{"formula": "BaRhBiO6", "sg": "P312", "case": "neutral O monovacancy (V_O), 27-atom cell, from the pure elements", "xc": "MACE-MPA-0 (machine-learned potential)", "formation enthalpy [eV]": 1.2}
{"formula": "(010)-oriented TaW2Mo surface", "sg": "Imm2", "case": "9.0 Å film", "xc": "DFT-HSE06", "calculated VBM–CBM gap [eV]": 0.0}
{"formula": "chalcopyrite CuBS2", "case": "B-site Ga (Ga_B), 1 in 10", "xc": "DFT-r2SCAN", "substitution energy E_sub [eV]": -0.6}
{"formula": "(100)-oriented Ta2WB2 surface", "sg": "P4/mbm", "case": "9.1 Å film", "xc": "r2SCAN+SOC", "density of electronic states g(E) within roughly 0.2 eV on either side of the Fermi level [states/eV per atom]": 0.414}
{"formula": "(10-11)-oriented Mg2Sc2Ag3 surface", "sg": "R-3m", "case": "8.1 Å film", "xc": "rMS-RPBEl", "remark": "doubtful: it includes the strain energy of another functional's geometry", "γ_surf [J/m²]": 1.1}
{"formula": "Cd2Pb4Sn6Te10SeS", "sg": "P1", "xc": "SG4", "remark": "doubtful: it includes the strain energy of another functional's geometry", "E_form [eV/atom]": -0.3}
{"formula": "AlSBr", "sg": "C2/m", "case": "Al-site Cd (Cd_Al), 1 in 12", "xc": "rVV10", "total spin magnetic moment of the cell [Bohr magnetons]": 0.995, "max. atomic spin moment ms [Bohr magnetons]": 0.295}
{"formula": "CdI2-type stannic selenide", "case": "Sn-site Ti (Ti_Sn), 1 in 9", "xc": "DFT (LDA)", "remark": "doubtful: it includes the strain energy of another functional's geometry", "substitution energy E_sub [eV]": -1.7}
{"formula": "vanadium(IV) selenide", "case": "neutral vanadium on the Se site in a sheet, 36-atom cell", "xc": "DFT-PBEsol", "distance between the outermost atomic planes [Å]": 3.290, "mean outward relaxation of the nearest neighbours around the defect [Å]": 0.294, "maximum displacement of a host atom from its unrelaxed position [Å]": 0.314}
{"formula": "CuTeSeCl", "sg": "P21/c", "case": "sheet, 1 layer", "xc": "MS1", "calculated VBM–CBM gap [eV]": 1.3}
{"formula": "(100)-oriented Cd4ZnS4Se surface", "sg": "Imm2", "case": "8.1 Å film", "xc": "DFT-PBEsol", "E_vac − E_VBM [eV]": 5.8}
{"formula": "SrTe2", "sg": "I4/mcm", "case": "neutral Te vacancy, 48-atom cell", "xc": "DFT-HSE06", "calculated widest DOS gap near the Fermi level EF [eV]": 1.081, "calculated HOMO-LUMO gap [eV]": 1.081}